Simulation summary

| Crystal | Space group | System | Functional | Strain energy per atom [meV/atom] | ⟨σ<sub>∥</sub>⟩ (tension positive) [GPa] |
|---|---|---|---|---|---|
| MgAgP | Pnma | biaxial ε<sub>∥</sub> = +3%, (001) plane | PBE | 8.243 | 2.350 |
| paraelectric LiNbO3 | R-3c | -3% biaxial strain in the (11-20) plane, other dimensions held | PBE | 24.71 | -12.36 |